Computed values

r2SCAN run on La4Co2Ag (Cmcm) finished: ε2 at 0.5 eV excluding the intraband (Drude) term = 80, ε2 at 0.75 eV excluding the intraband (Drude) term = 60, ε2 at 1 eV excluding the intraband (Drude) term = 54, ε2 at 1.25 eV excluding the intraband (Drude) term = 36, ε2 at 1.5 eV excluding the intraband (Drude) term = 29, ε2 at 2 eV excluding the intraband (Drude) term = 19
r2SCAN run on FeCo3 (Fm-3m) finished: ε2 at 3 eV excluding the intraband (Drude) term = 17, ε2 at 5 eV excluding the intraband (Drude) term = 4.5
r2SCAN run on Zr2CSe (#166) finished: ε2 at 0.5 eV excluding the intraband (Drude) term = 48, ε2 at 0.75 eV excluding the intraband (Drude) term = 50, ε2 at 1 eV excluding the intraband (Drude) term = 35, ε2 at 1.25 eV excluding the intraband (Drude) term = 14, ε2 at 1.5 eV excluding the intraband (Drude) term = 9.0, ε2 at 2 eV excluding the intraband (Drude) term = 6.3
r2SCAN run on NiIr4Ga5 (#123) finished: ε2 at 0.5 eV excluding the intraband (Drude) term = 46, ε2 at 0.75 eV excluding the intraband (Drude) term = 40, ε2 at 1 eV excluding the intraband (Drude) term = 33, ε2 at 1.25 eV excluding the intraband (Drude) term = 26, ε2 at 1.5 eV excluding the intraband (Drude) term = 23, ε2 at 2 eV excluding the intraband (Drude) term = 15
r2SCAN+rVV10 run on Y3SnSe2 (#15) finished: ε2 at 0.5 eV excluding the intraband (Drude) term = 15, ε2 at 0.75 eV excluding the intraband (Drude) term = 6.8, ε2 at 1 eV excluding the intraband (Drude) term = 5.1, ε2 at 1.25 eV excluding the intraband (Drude) term = 5.2, ε2 at 1.5 eV excluding the intraband (Drude) term = 7.9, ε2 at 2 eV excluding the intraband (Drude) term = 8.8
r2SCAN run on Mn6GaGe (#187) finished: ε2 at 0.5 eV excluding the intraband (Drude) term = 66, ε2 at 0.75 eV excluding the intraband (Drude) term = 49, ε2 at 1 eV excluding the intraband (Drude) term = 35, ε2 at 1.25 eV excluding the intraband (Drude) term = 27, ε2 at 1.5 eV excluding the intraband (Drude) term = 23, ε2 at 2 eV excluding the intraband (Drude) term = 18
r2SCAN run on Nb5Pt3O (P63/mcm) finished: ε2 at 0.5 eV excluding the intraband (Drude) term = 109, ε2 at 0.75 eV excluding the intraband (Drude) term = 71, ε2 at 1 eV excluding the intraband (Drude) term = 46, ε2 at 1.25 eV excluding the intraband (Drude) term = 33, ε2 at 1.5 eV excluding the intraband (Drude) term = 31, ε2 at 2 eV excluding the intraband (Drude) term = 26
r2SCAN run on Sc2MgIn9 (#123) finished: ε2 at 0.5 eV excluding the intraband (Drude) term = 111, ε2 at 0.75 eV excluding the intraband (Drude) term = 72, ε2 at 1 eV excluding the intraband (Drude) term = 57, ε2 at 1.25 eV excluding the intraband (Drude) term = 52, ε2 at 1.5 eV excluding the intraband (Drude) term = 45, ε2 at 2 eV excluding the intraband (Drude) term = 24
r2SCAN run on LaAu5In (P4/nmm) finished: ε2 at 0.5 eV excluding the intraband (Drude) term = 65, ε2 at 0.75 eV excluding the intraband (Drude) term = 44, ε2 at 1 eV excluding the intraband (Drude) term = 35, ε2 at 1.25 eV excluding the intraband (Drude) term = 26, ε2 at 1.5 eV excluding the intraband (Drude) term = 24, ε2 at 2 eV excluding the intraband (Drude) term = 23
r2SCAN run on Mg5Pd4Al (#123) finished: ε2 at 0.5 eV excluding the intraband (Drude) term = 104, ε2 at 0.75 eV excluding the intraband (Drude) term = 46, ε2 at 1 eV excluding the intraband (Drude) term = 31, ε2 at 1.25 eV excluding the intraband (Drude) term = 23, ε2 at 1.5 eV excluding the intraband (Drude) term = 18, ε2 at 2 eV excluding the intraband (Drude) term = 13
r2SCAN run on Mg2Pd5Bi (#139) finished: ε2 at 3 eV excluding the intraband (Drude) term = 9.6, ε2 at 5 eV excluding the intraband (Drude) term = 5.9
r2SCAN run on Ti5Nb2Mo5 (#12) finished: ε2 at 3 eV excluding the intraband (Drude) term = 21, ε2 at 5 eV excluding the intraband (Drude) term = 14
r2SCAN run on SrAgZn (P-6m2) finished: ε2 at 3 eV excluding the intraband (Drude) term = 3.3, ε2 at 5 eV excluding the intraband (Drude) term = 3.0
r2SCAN run on Ca2Pd3ZnGe4 (#115) finished: ε2 at 0.5 eV excluding the intraband (Drude) term = 77, ε2 at 0.75 eV excluding the intraband (Drude) term = 38, ε2 at 1 eV excluding the intraband (Drude) term = 24, ε2 at 1.25 eV excluding the intraband (Drude) term = 21, ε2 at 1.5 eV excluding the intraband (Drude) term = 18, ε2 at 2 eV excluding the intraband (Drude) term = 9.2
r2SCAN run on HfTiFe4 (#216) finished: ε2 at 0.5 eV excluding the intraband (Drude) term = 21, ε2 at 0.75 eV excluding the intraband (Drude) term = 34, ε2 at 1 eV excluding the intraband (Drude) term = 38, ε2 at 1.25 eV excluding the intraband (Drude) term = 37, ε2 at 1.5 eV excluding the intraband (Drude) term = 34, ε2 at 2 eV excluding the intraband (Drude) term = 32
r2SCAN run on Pd6Sb2As (P-62m) finished: ε2 at 0.5 eV excluding the intraband (Drude) term = 51, ε2 at 0.75 eV excluding the intraband (Drude) term = 29, ε2 at 1 eV excluding the intraband (Drude) term = 23, ε2 at 1.25 eV excluding the intraband (Drude) term = 19, ε2 at 1.5 eV excluding the intraband (Drude) term = 20, ε2 at 2 eV excluding the intraband (Drude) term = 18
r2SCAN run on MnRh3Zn4 (P4/mmm) finished: ε2 at 3 eV excluding the intraband (Drude) term = 12, ε2 at 5 eV excluding the intraband (Drude) term = 4.9
r2SCAN+rVV10 run on SrFeC (#129) finished: ε2 at 3 eV excluding the intraband (Drude) term = 5.3, ε2 at 5 eV excluding the intraband (Drude) term = 5.4
r2SCAN run on MgAg4Al3 (C2/m) finished: ε2 at 0.5 eV excluding the intraband (Drude) term = 51, ε2 at 0.75 eV excluding the intraband (Drude) term = 42, ε2 at 1 eV excluding the intraband (Drude) term = 48, ε2 at 1.25 eV excluding the intraband (Drude) term = 40, ε2 at 1.5 eV excluding the intraband (Drude) term = 35, ε2 at 2 eV excluding the intraband (Drude) term = 30
r2SCAN run on YRuPdGe2 (#119) finished: ε2 at 3 eV excluding the intraband (Drude) term = 11, ε2 at 5 eV excluding the intraband (Drude) term = 8.9
r2SCAN run on CaLaZn3 (Cmcm) finished: ε2 at 0.5 eV excluding the intraband (Drude) term = 91, ε2 at 0.75 eV excluding the intraband (Drude) term = 57, ε2 at 1 eV excluding the intraband (Drude) term = 37, ε2 at 1.25 eV excluding the intraband (Drude) term = 26, ε2 at 1.5 eV excluding the intraband (Drude) term = 20, ε2 at 2 eV excluding the intraband (Drude) term = 11
r2SCAN run on ZrTaRh2 (#38) finished: ε2 at 3 eV excluding the intraband (Drude) term = 18, ε2 at 5 eV excluding the intraband (Drude) term = 15
r2SCAN run on InTi3S6 (#148) finished: ε2 at 3 eV excluding the intraband (Drude) term = 4.1, ε2 at 5 eV excluding the intraband (Drude) term = 8.4
r2SCAN run on Y2Ni2Ga (#15) finished: ε2 at 3 eV excluding the intraband (Drude) term = 11, ε2 at 5 eV excluding the intraband (Drude) term = 7.1